Computed values

Q: What does r2SCAN give for Ba2Ta15O32 (R-3)?
A: The current spin polarization (I_maj − I_min)/(I_maj + I_min) is 0.00 %, the lowest plasma frequency ωp along any direction is 0.58 eV, the ħω_p (largest principal component) is 0.59 eV, the ρ × λ is 119.9 10⁻¹⁶ Ω m², the resistivity–mean free path product along the most favorable axis is 119.8 10⁻¹⁶ Ω m² and the product of bulk resistivity and mean free path along the least favourable axis is 120.1 10⁻¹⁶ Ω m².

Q: What does r2SCAN give for a (011) slab of LiCaNi2Ge2 (#31) (NSP calculation)?
A: The γ_surf is 0.84 J m⁻².

Task: estimate the r²SCAN+rVV10 result for CsCuScS3 (#63).
Answer: computed band gap 0.00 eV

Task: estimate the GW (G0W0@r²SCAN) result for InGeSe (R-3m) (start: r²SCAN).
Answer: computed band gap 0.78 eV